Computed values

When Si substituting for Ge in AlFe₆Ge (P4/mmm) (substitution level 1/4) is calculated with r2SCAN meta-GGA, the substitution energy E_sub is -0.51 eV. When a neutral Mg vacancy in In₇Mg₂Ba₃ (C2/m) (36 atoms per supercell, pure elements as reference) is calculated with r²SCAN+SOC (remark: doubtful: it includes the strain energy of another functional's geometry), the E_f is 0.58 eV. We ran HSE06 hybrid DFT on the (110) surface plane of linzhiite (FeSi₂) (d_slab = 9.5 Å) and found that its density of states within about 0.2 eV of the Fermi energy is 0.269 states/eV per atom. We ran DFT (PBEsol) on NaZnCdInS4 (Cm) and found that its shear sound speed (polycrystalline) is 1.771 km s⁻¹ and its ΘD (elastic) is 207.0 K. We ran HSEsol+SOC on the CdFrP (100) surface (P4/nmm) (d_slab = 20.2 Å) and found that its electron affinity is 2.57 eV. When Sc3PTe (P21/m) is calculated with DFT (PBEsol) (remark: doubtful: it relaxed to a cell whose proportions differ from the given one's by over 8%), the density of states within about 0.4 eV of the Fermi energy is 0.814 states/eV per atom. We ran DFT (PBEsol) on Sr2Ca2SiGe3N4 (Pm) (remark: doubtful: the cell and its end members may not have kept one structure) and found that its energy relative to the composition-weighted average of SrCaGe₂N₂ and SrCaSi₂N₂ in their P21/m forms is 3.899 meV per atom. When the Ga₂NiRhLa (100) surface (P4/nmm) (d_slab = 4.3 Å) is calculated with HISS (remark: doubtful: it includes the strain energy of another functional's geometry), the E_surf is 1.24 J m-2.